Calculated properties

Crystal & Space group & Case & experiment & Functional & Remark & Result \\
\hline
VPtS2Se2 & Pm, no. 6 & lattice parameters set to SnPtS2Se2 values & - & PBE+D3(BJ) & - & net spin moment 0.19 μ_B/atom \\
MgZnGaAl3O8 & R3m & - & - & DFT-PBEsol & - & lattice parameter a 5.753 angstrom; unit-cell parameter c 14.26 angstrom; calculated density 4.490 g/cm³; average nearest-neighbor distance 1.930 angstrom \\
ordered Ge0.75Si0.25O2 & P2/m, no. 10 & (100) biaxial strain, ε = -1% & - & GW (G0W0@PBE) & - & calculated minimum direct energy gap 4.868 eV \\
Ti3Nb3Ga2 & Pmm2, no. 25 & - & - & PET-MAD-S 1.6 (machine-learned potential) & - & average volume per atom 16.6 A^3/atom \\
BP & Fmm2 & - & - & r2SCAN+rVV10 & - & lowest zone-center optical phonon frequency (negative if imaginary) 286.8 cm^-1 \\
Ca3TiCAs2 & P-6m2 & - & - & SevenNet-l3i5 (machine-learned potential) & doubtful: it relaxed to a cell whose proportions differ from the given one's by over 8% & elastic stiffness constant C44 27.59 GPa \\
AuAg3 & P-6m2, no. 187 & - & - & DFT-PBEsol & - & ΔHf -0.02 eV atom⁻¹ \\
SnS & - & two-dimensional structure & - & DFT-PBE & - & calculated minimum direct energy gap 1.395 eV \\
LaPd & Cmcm, no. 63 & - & - & SCAN & - & calculated electronic band gap 0.00 eV \\
PbZnS2 & P3m1, no. 156 & - & - & HSE06@PBE & - & calculated electronic band gap 1.35 eV \\
wurtzite CdSe & - & (0001) biaxial strain, ε = -1.6% & unstrained CdSe (P63mc): band gap 1.74 eV (300 K) & PW91 & - & calculated minimum direct energy gap 0.638 eV \\
ordered GeS0.25Se0.25Te0.5 & Pm, no. 6 & - & - & SCAN & doubtful: the gap is so narrow that the bands may be inverted & me* 0.31 mₑ \\
In6TeSSe4 & - & two-dimensional structure & - & DFT-r2SCAN & doubtful & E_vac − E_CBM 4.17 eV \\
ordered In0.5Ga0.5As & P3m1, no. 156 & (11-20) biaxial strain, ε = +0.75% & - & PET-MAD-S 1.6 (machine-learned potential) & without LO-TO splitting & highest-frequency Γ mode without LO–TO splitting 238 cm^-1 \\
In3Ga3AsSb5 & Cm & - & - & PET-OMAD-S (machine-learned potential) & - & lowest zone-center optical phonon frequency (negative if imaginary) 33.20 cm^-1 \\
Fe3PbSn & R-3m, no. 166 & - & - & DFT-PBE & - & net spin moment 1.28 μ_B/atom \\